Calculated properties

Task: estimate the HSE06 result for Ga-site C (C_{Ga}) in zinc-blende GaP.
Answer: closest carbon–phosphorus distance, charge state +1 2.00 Å, C displacement from the ideal lattice site, charge state +1 0.02 Å, closest carbon–phosphorus distance, charge state 0 1.87 Å, C displacement from the ideal lattice site, charge state 0 0.44 Å, closest carbon–phosphorus distance, charge state -1 1.82 Å and C displacement from the ideal lattice site, charge state -1 0.85 Å

Q: What does PBEsol give for the band of the rock of SiH2 bonded to two O (mixed with the bend of OH bonded to Si; one mode per cell) at the reacting site after the step O-SiH3* + H2O → O-SiH2(OH)* + H2 (earlier: SiH3(NiPr2) binds at O-H and loses NiPr2 as HNiPr2) on α-cristobalite SiO2(101) surface with 4.9 single silanol groups per nm² (computational cell 1.6 nm² in area) (remark: not checked against measurements; the product may have lower forms)?
A: The integrated IR absorption intensity per cell, polarised along the surface normal is 8.9 km/mol.